Calculated properties

[G0W0+BSE] Be2HgSSe2 (space group Cmc21): n(589 nm) with excitonic effects = 2.793
[MACE-MPA-0 (machine-learned potential)] V2NbC2 (space group R-3m, rhombohedral): cell volume per atom = 11 A^3/atom
[PBEsol] In2ThF6 (space group P-62m, hexagonal) (remark: doubtful: the cell is unstable against strain in DFT): elastic stiffness coefficient c11 = 29.98 GPa, elastic stiffness coefficient c12 = 81.52 GPa, elastic stiffness coefficient c13 = 32.14 GPa, elastic stiffness coefficient c33 = 112.1 GPa, elastic stiffness coefficient c44 = 7.58 GPa
[r2SCAN] KHBr2 (space group R-3m, rhombohedral), -1.2% uniaxial strain along [1-100]: cell volume per atom = 36 A^3/atom
[PBEsol+DMFT] Ta4Ti (space group R-3m, rhombohedral), -2.4% biaxial strain in the (0001) plane: largest long-lived d-shell local moment in the paramagnetic state = 0.261 μ_B, maximum short-time (τ = 0) d-shell moment = 1.624 μ_B, quasiparticle mass enhancement = 1.072
[MACE-MPA-0 (machine-learned potential)] InZnIrZr (space group F-43m, cubic) (remark: without LO-TO splitting): highest Γ-point phonon frequency = 184 cm⁻¹
[r2SCAN] PtCoH6 (space group R-3, rhombohedral): cell volume per atom = 7 A^3/atom
[TM] Rh2Zr (space group Fd-3m, cubic), on the lattice of ZrCo2: DOS within ~0.2 eV of EF = 0.853 states/eV per atom
[v2-sregTM] InYAgNaI6 (space group R3, rhombohedral), +1% biaxial strain in the (0001) plane: computed direct band gap = 2.618 eV
[HSE06] Pb3BeS4 (space group C2/m, monoclinic): computed direct band gap = 2.303 eV, hole conductivity effective mass (directional harmonic mean) = 0.430 m_e, Hill-averaged shear modulus GH = 15.78 GPa, modulus of elasticity (Hill average) = 39.37 GPa, Voigt-Reuss-Hill Poisson ratio ν_VRH = 0.247, polycrystalline longitudinal sound velocity = 2.809 km/s
[r2SCAN] InB2N2P (space group I-4m2, tetragonal): Debye temperature ΘD from the average sound velocity = 716.2 K
[PET-OMAD-S (machine-learned potential)] PdRh2Hf (space group P4/mmm, tetragonal): K0 = 220 GPa
[PET-OMAD-S (machine-learned potential)] Al4InSb5 (space group Imm2, orthorhombic), -1.5% biaxial strain in the (001) plane: strain energy = 3.112 meV per atom, mean biaxial stress (tension positive) = -1.096 GPa
[HSE06] Mo6BGe2 (space group P-31m, trigonal) (remark: doubtful: the cell and its end members may not have kept one structure): alloy formation enthalpy from the P-31m parent compounds Mo2Ge and Mo2B = 2.607 meV per atom
[MACE-MPA-0 (machine-learned potential)] TiV2SiC4 (space group P3m1, trigonal), +2.25% uniaxial strain along [0001] (remark: without LO-TO splitting): highest Γ-point phonon frequency = 578 cm⁻¹
[M06] chalcopyrite NaPN2 (space group I-42d, tetragonal): computed direct band gap = 7.447 eV